Crystal  Space group  Case  Theory  Remark  Result
MgCa₃  Pm-3m  -  WC  -  cell volume per atom 35 A^3/atom
Zr₃Sr₂O₈  C2/m  -  EV93  -  mh* (harmonic average over directions) 2.428 m_e
YSi  P2₁/m  -  PBEsol  -  cell volume per atom 21 A^3/atom
KRbBi2S4  C2  -  PET-OMAD-S (machine-learned potential)  -  formation enthalpy -0.8 eV/atom
MnSeF  P3m1  -  rVV10  -  formation enthalpy -1.2 eV/atom
Be₃CdSeTe₃  Amm2  -  HSE06  -  calculated minimum direct band gap 2.663 eV; mh* (harmonic average over directions) 0.315 m_e
RhAlW₂  Pmm2  -  PET-OMat-S (machine-learned potential)  without LO-TO splitting  ω_max(Γ) 324 cm-1
SnIn₂Rh₂  P-3m1  (0001) in-plane biaxial strain of -3%  r2SCAN  without LO-TO splitting  ω_max(Γ) 223 cm-1
V₄NbTi  F-43m  -  PBEsol+SOC  -  DOS near EF (about ±0.2 eV) 1.902 states/eV per atom
GaIrMg  I4mm  (001) in-plane biaxial strain of +2%  HSE06  without LO-TO splitting  ω_max(Γ) 330 cm-1
AlTaSe4  P2/c  -  PBEsol  -  calculated E_gap 0.0 eV
Li₃CsCl₄  Cmmm  -  PBEsol  -  average high-frequency dielectric constant 2.934; long-wavelength refractive index n∞ averaged over polarisation directions 1.713